DFT results

## Y2Fe2RhIr2B4 in Fmmm
DFT-r2SCAN results
4d-projected local density of states at the Fermi level per eV per yttrium atom: 0.63
3d-projected local density of states at the Fermi level per eV per iron atom: 0.43
4d-projected local density of states at the Fermi level per eV per rhodium atom: 0.45
5d-projected local density of states at the Fermi level per eV per iridium atom: 0.24
2p-projected local density of states at the Fermi level per eV per boron atom: 0.17

## Zr₂RhGa₂ in P4/mbm, tetragonal
DFT-r2SCAN results
4d-projected local density of states at the Fermi level per eV per zirconium atom: 0.75
4d-projected local density of states at the Fermi level per eV per rhodium atom: 0.45
4s-projected local density of states at the Fermi level per eV per gallium atom: 0.018
4p-projected local density of states at the Fermi level per eV per gallium atom: 0.17

## Zr₄C₂Te in R-3m, rhombohedral
DFT-r2SCAN results
4d-projected local density of states at the Fermi level per eV per zirconium atom: 0.47
2p-projected local density of states at the Fermi level per eV per carbon atom: 0.085
5s-projected local density of states at the Fermi level per eV per tellurium atom: 0.007
5p-projected local density of states at the Fermi level per eV per tellurium atom: 0.17

## RbZn3(CO3)4 in R32
DFT-r2SCAN results
3d-projected local density of states at the Fermi level per eV per zinc atom: 0.11
2p-projected local density of states at the Fermi level per eV per carbon atom: 0.002
2p-projected local density of states at the Fermi level per eV per oxygen atom: 0.45

## MnNi₂ZnN in P4/mmm, tetragonal
DFT-r2SCAN results
3d-projected local density of states at the Fermi level per eV per manganese atom: 0.49
3d-projected local density of states at the Fermi level per eV per nickel atom: 0.59
3d-projected local density of states at the Fermi level per eV per zinc atom: 0.008
2p-projected local density of states at the Fermi level per eV per nitrogen atom: 0.18

## Ca₂ZnAl₆ in C2/m, monoclinic
DFT-r2SCAN results
3d-projected local density of states at the Fermi level per eV per calcium atom: 0.37
3d-projected local density of states at the Fermi level per eV per zinc atom: 0.015
3p-projected local density of states at the Fermi level per eV per aluminum atom: 0.26

## PaPu6O12 in R-3
r2SCAN+U results
6d-projected local density of states at the Fermi level per eV per protactinium atom: 0.014
5f-projected local density of states at the Fermi level per eV per protactinium atom: 0.11
6d-projected local density of states at the Fermi level per eV per plutonium atom: 0.018
5f-projected local density of states at the Fermi level per eV per plutonium atom: 1.85
2p-projected local density of states at the Fermi level per eV per oxygen atom: 0.044

## CaYCo₄ in F-43m, cubic
DFT-r2SCAN results
3d-projected local density of states at the Fermi level per eV per calcium atom: 0.21
4d-projected local density of states at the Fermi level per eV per yttrium atom: 0.32
3d-projected local density of states at the Fermi level per eV per cobalt atom: 1.59

## IrGe₂ in Cmce, orthorhombic
DFT-r2SCAN results
5d-projected local density of states at the Fermi level per eV per iridium atom: 0.40
4s-projected local density of states at the Fermi level per eV per germanium atom: 0.077
4p-projected local density of states at the Fermi level per eV per germanium atom: 0.20

## Cu3Ag2Au4 in C2/m
DFT-r2SCAN results
3d-projected local density of states at the Fermi level per eV per copper atom: 0.098
4d-projected local density of states at the Fermi level per eV per silver atom: 0.050
5d-projected local density of states at the Fermi level per eV per gold atom: 0.073

## TiPt in P2₁/m, monoclinic
DFT-r2SCAN results
3d-projected local density of states at the Fermi level per eV per titanium atom: 0.86
5d-projected local density of states at the Fermi level per eV per platinum atom: 0.18

## NiIr5S8 in F-43m
DFT-r2SCAN results
3d-projected local density of states at the Fermi level per eV per nickel atom: 0.80
5d-projected local density of states at the Fermi level per eV per iridium atom: 0.72
3p-projected local density of states at the Fermi level per eV per sulfur atom: 0.32